Computed values

We ran evGW0@r2SCAN on B4P3As (No. 156) (+1.2% shear strain between [11-20] and [1-100]) and found that its calculated band gap is 1.56 eV.